Q: What does r2SCAN meta-GGA give for F on O's site next to interstitial H in monoclinic HfO2 in P21/c (on the O site with 3 Hf neighbours at a mean 2.08 Å, net spin 1 μB at charge -1 and 0 μB at charge -2, in a metastable form at charge -2) (remark: one charge is never the lowest (negative U); one charge would lose its carrier to a band)?
A: The configuration coordinate displacement ΔQ for the -1/-2 transition is 2.05 amu^½ Å and the largest atomic displacement between the -1 and -2 charge states is 0.14 Å.

Q: What does ωB97M-V//ωB97X-D3(BJ) give for the gas-phase dissociative electron attachment e⁻ + Ru(MeCp)H → RuH⁻ + MeCp (remark: not checked against measurements; spin-contaminated)?
A: The 0 K thermochemical threshold energy is 3.06 eV.

Q: What does HSE06 (partly with r2SCAN force constants) + T-matrix and Boltzmann transport give for a niobium atom occupying a carbon lattice site (NbC) in 3C-carborundum in F-43m (q = +3, Nb relaxed into a vacancy–Nb_i-like complex, phonon–electron scattering omitted, n_def = 1 × 10^20 cm^-3) (remark: the same calculation in r2SCAN missed its lab check on dopants that give free carriers; the defect's scattering is probably a little low; may not be converged in the phonon mesh)?
A: The lattice thermal conductivity reduction at room temperature is 71 % and the thermal resistivity increment ΔW (300 K) is 4.5 m K/kW.

Task: estimate the r2SCAN+rVV10 result for bis(1-dimethylamino-2-propoxo)nickel adsorbed on bare Cu(111) (molecular adsorption, coverage 0.67 nm⁻²) (remark: partly dissociated, with a bond stretched by over 18%).
Answer: adsorption-induced deformation energy of the surface 0.26 eV, adsorbate contribution to the deformation energy 2.71 eV, adsorbate-slab interaction energy, excluding deformation energies -5.16 eV and nonlocal correlation contribution to the adsorption energy (dispersion) -1.17 eV

Q: What does r2SCAN+rVV10 give for the reaction aniline → NHPh* + H* (by N-H scission) on clean Ta(110) surface (A = 1.23 nm² per cell) (remark: not checked against measurements)?
A: The ΔEr for forming the adsorbed products from the non-interacting reactants, with the surface annealed is -5.29 eV.

Task: estimate the RPBE on r2SCAN+rVV10 geometries result for one Ir atom on free-standing monolayer 1H-WSe2 with two neighbouring Se vacancies in the upper face (remark: the same calculation in r2SCAN+rVV10 missed its lab check).
Answer: adsorption energy at the most stable site, relative to the isolated atom (positive = bound) 5.10 eV, saddle-point energy for permeation relative to the free atom -1.80 eV, energy change from an adatom on the pristine sheet to the most stable site -3.26 eV and energy change from an adatom on the pristine sheet to the transition state for crossing the sheet 0.05 eV

Q: What does r2SCAN+rVV10 on rescaled rev-vdW-DF2 geometries give for Ge substituting for one Si atom at a depth of 0.4 Å in Si-terminated TaSi2(10-12) (remark: the same calculation in rev-vdW-DF2 missed its lab check on pure metals)?
A: The substitution energy of Ge for Si relative to bulk Ge and bulk Si is -0.16 eV and the segregation energy relative to the equivalent site 4.2 Å below the surface (negative if this site is favored) is -0.62 eV.

Q: What does r2SCAN meta-GGA give for an In atom (bonded to 6 O; 3.88 Å from the defect) at interstitial H (charge -1; as a hydroxyl; nearest metals Ga at 2.4 Å, Zn at 2.6 Å, Ga at 2.6 Å, In at 2.7 Å and In at 2.9 Å) in amorphous InGaZnO4 (cooled at 3 K/ps) (remark: such values missed their lab check, which had only other elements; a learned potential made the glass; metals trap two of the electrons, and in HSE06 such forms are almost never as stable as charge +1; includes a lasting rearrangement of the glass)?
A: The ¹¹⁵In NMR quadrupolar coupling parameter C_Q is 207 MHz and the electric field gradient asymmetry parameter is 0.49.

Task: estimate the transition-state theory on PBE0-D3(BJ) result for the gas-phase reaction AsH2(CF3) → AsH + CHF3 (remark: not checked against measurements; the products need a change of spin).
Answer: log10 of the high-pressure-limit rate constant in s⁻¹ at 200 °C -14.0, log10 of the high-pressure-limit rate constant in s⁻¹ at 300 °C -9.2 and log10 of the high-pressure-limit rate constant in s⁻¹ at 400 °C -5.8

Task: estimate the ωB97M-V//ωB97X-D3(BJ) result for gaseous Ru(PH3) (name: (phosphine)ruthenium) (remark: not checked against measurements; a ground state's spin is unsure; spin-contaminated).
Answer: VDE (anion) 0.41 eV

Q: What does r2SCAN+rVV10 on rescaled rev-vdW-DF2 geometries give for one titanium atom incorporated on the aluminum sublattice of IrAl at 4.4 Å below the Al/Ir-terminated (110) face (remark: the same calculation in rev-vdW-DF2 missed its lab check on pure metals)?
A: The substitution energy of Ti for Al relative to bulk Ti and bulk Al is -0.01 eV.

Q: What does r2SCAN meta-GGA give for yttrium-doped wurtzite GaN (16.7% of cation sites) ((0001) thin film under +2% biaxial strain, one quasirandom Ga40Y8N48 supercell) (remark: the same calculation in r2SCAN+rVV10 missed its lab check)?
A: The electronic dielectric constant in the basal plane is 5.89 and the ε∞,∥ is 5.87.

Q: What does B2GP-PLYP-D3(BJ)//ωB97X-D3(BJ) give for Br atom loss from gaseous CFBr3 to form CFBr2 (remark: not checked against measurements)?
A: The bond strength (BDE, 0 K) is 2.45 eV.

Q: What does PBEsol on rescaled r2SCAN geometries give for a suspended (010)-oriented film, 0.72 nm in thickness, of platinum monosilicide in Pnma (4 ML, T = 300 K, I ∥ [100]) (remark: not checked against measurements)?
A: The width-normalized ballistic conductance is 4.85 G₀/nm, the G_ballistic/A is 0.522 ×10¹⁵ S/m², the specific ballistic conductance (G/A) divided by its bulk value is 1.16 and the conductivity relative to bulk at the same constant relaxation time is 0.664.

Q: What does ωB97M-V//r2SCAN+rVV10 give for an inhibitor layer of tris(dimethylamino)(methyl)silane (bound by SiMe(NMe2)3 + H* → SiC5H15N2* + C2H7N) on a-Al2O3 with a surface OH coverage of 7.2 per nm² (A = 1.11 nm² per cell) (remark: r2SCAN+rVV10 missed its lab check on layers' densities and losses; one patch of a glass that a learned potential made; the slab has a lower form)?
A: The coverage-dependent reaction energy per added molecule (0 to 0.9 molecules per nm²) is -1.51 eV.

Q: What does TASK on r2SCAN geometries give for β-Ga2O3 (C2/m) with Zr on 2.5% of the Ga sites (9.5×10²⁰ cm⁻³) (periodic array of neutral dopants, site beside 6 O, at the undoped r2SCAN lattice, no spin-orbit coupling) (remark: not checked against measurements)?
A: The zone-folding-corrected Fermi velocity ratio vF(doped)/vF(undoped band) is 0.97, the retained spectral weight (unfolded band, Fermi surface) is 95 %, the contribution of zirconium orbitals to the band on the Fermi surface (FS) is 2.1 % and the fraction of the band on the replaced host atom prior to doping, at the Fermi surface is 1.3 %.

Task: estimate the ωB97X-D3(BJ) result for gaseous RuOBr3 (name: tribromooxoruthenium).
Answer: distance between Ru and O 1.619 Å, smallest ruthenium–bromine internuclear separation (central atom to ligand) 2.326 Å, longest center-to-ligand Ru–Br distance 2.344 Å, Br-Ru-Br bond angle (min.) 96 deg, max. bond angle Br-Ru-Br 112 deg and min ∠Br-Ru-O 109 deg

Task: estimate the LAK on r2SCAN geometries result for an In atom (with a share of the trapped electrons; neighbours O at 2.06, 2.07, 2.17, 2.26 and 2.27 Å; nearest metal In at 3.02 Å; 4.7 Å from the defect) at an O vacancy holding one H (charge -1; as H on metal; the missing O was bonded to 2 In, 1 Ga and 1 Zn; nearest metals Zn at 1.9 Å, Ga at 2.0 Å, In at 2.1 Å, In at 2.4 Å and Ga at 3.4 Å) in In-Ga-Zn oxide (amorphous, 3:1:2 metal atomic ratio) (remark: such values missed their lab check, which had only other elements; a learned potential made the glass; it may ionize in a larger cell; metals trap two of the electrons, and in HSE06 such forms are almost never as stable as charge +1).
Answer: ¹¹⁵In NMR quadrupolar coupling parameter C_Q -185 MHz and electric field gradient asymmetry parameter 0.60

Task: estimate the B3LYP-D4/C-PCM result for the first transition state in the aqueous cleavage of the Si-Si bond of SiH2-SiH2 in the ring SiH2(SiH2)3 (a cluster model of amorphous silicon) by OH⁻ (3 further explicit waters, etchant at 1 mol/L, direct path with no adduct; at this point: Si-O forms and Si-Si breaks).
Answer: Si-Si bond distance (bond to the leaving group) 2.400 Å, imaginary frequency magnitude 89 1/cm, interatomic distance r(Si-O) for the developing bond 2.686 Å and entering group–reaction centre–leaving group angle 171 deg

Q: What does transition-state theory on optB88-vdW//r2SCAN+rVV10 give for acetic acid adsorbed on TiN(111) surface with a full O monolayer at bulk-continuation N sites, one in three O present as O-H (0.93 nm² surface unit cell, gas-phase pressure of 10 Pa) (remark: not checked against measurements)?
A: The log10 θ_mol,eq (fractional, non-reactive) at 250 °C is -4.0.

Task: estimate the PBEsol on rescaled r2SCAN geometries result for a free-standing [110] NW (diameter 1.32 nm) of elemental silver in Fm-3m (23 atoms per unit cell) (remark: not checked against measurements).
Answer: per-atom excess energy E_exc vs. bulk (0 K) 0.359 eV atom⁻¹ and effective surface energy γ_eff at 0 K (excess energy per nominal area) 1.13 J m-2

Task: estimate the LAK + Boltzmann transport with a constant relaxation time result for CsCl-type LaIn (after r2SCAN structural relaxation) (remark: the same calculation in r2SCAN missed its lab check on Hall coefficients for a constant mean free path; the lattice has imaginary phonons at 295 K in one or more functionals; the mean Hall coefficient's sign depends on the scattering that is assumed).
Answer: 295 K ordinary Hall coeff. (low field, − for electrons, + for holes) -12.3 ×10⁻¹⁰ m³/C

Q: What does r2SCAN meta-GGA give for In at the coincidence-lattice interface between Cu(111) and Si-terminated 3C-SiC(111) (A = 0.72 nm² per solute, coincidence lattice of 13:9 surface meshes, azimuthal rotation 13.9°, SiC strained by -1.4% and -1.4%) (remark: not checked against measurements; an idealized interface, with no sites tried inside the SiC)?
A: The minimum segregation energy over all sites, relative to a substitutional site in bulk Cu (negative if bound) is -0.06 eV.

Task: estimate the r2SCAN-D4/SMD//B3LYP-D4 with no outer waters result for the aqueous conversion of [Cu(NH2OH)2(H2O)]⁺ (T-shaped, singlet, ligand bound by 2 amine N, protonated at O on N ×2) to [Cu(NH2OH)2(H2O)2]⁺ (seesaw, singlet, ligand bound by 2 amine N, protonated at O on N ×2) (balanced by liquid water; ligand, in any protonation state: hydroxylamine) (remark: not checked against measurements).
Answer: standard Gibbs energy difference (products − reactants) at 25 °C 14.8 kJ/mol